Calculated properties

At the DFT (r2SCAN) level, Cd6SnO8 (Fm-3m) shows a density ρ of 7.44 g/cm³, an energy above the convex hull of competing phases of 15 meV atom⁻¹ and an atomization energy per atom of 3.54 eV/atom. According to DFT (r2SCAN), Ga2Te3 (Cc) has a density ρ of 5.37 g/cm³, an energy above the convex hull of competing phases of -2 meV atom⁻¹ and an atomization energy per atom of 2.89 eV/atom. In experiments on Ga2Te3 (F-43m), the cohesive energy is 3.04 eV per atom (heats of formation). In experiments on Ga2Te3 (α, F-43m), the density is 5.57 g/cm³ (300 K). At the r²SCAN+rVV10 level, SnHgCuAgSe₄ (#82) shows a density ρ of 6.46 g/cm³, an energy above the convex hull of competing phases of 23 meV atom⁻¹ and an atomization energy per atom of 3.07 eV/atom. According to r²SCAN+U+rVV10, VTcOF5·4H2O (P21) has a density ρ of 3.15 g/cm³ and an energy above the convex hull of competing phases of 22 meV atom⁻¹. According to r²SCAN+U, ferberite (iron(II) tungstate) (#13) has a density ρ of 7.46 g/cm³ and an energy above the convex hull of competing phases of -78 meV atom⁻¹. In the lab, FeWO4 (P2/c) shows a density of 7.52 g/cm³ (wolframite, 298 K, X-ray diffraction). At the HSEsol level, RhIn₁₅Te₈S₁₆ (#8) (NSP calculation) shows a density ρ of 4.52 g/cm³. At the DFT (r2SCAN) level, Ti2Mo (I4/mmm) shows a density ρ of 6.42 g/cm³, an energy above the convex hull of competing phases of 47 meV atom⁻¹, an atomization energy per atom of 5.04 eV/atom and a DOS at the Fermi level of 1.22 per eV per atom. At the DFT (r2SCAN) level, Al₃Sr₃N₅ (#2) shows a density ρ of 4.26 g/cm³, an energy above the convex hull of competing phases of -3 meV atom⁻¹ and an atomization energy per atom of 4.94 eV/atom.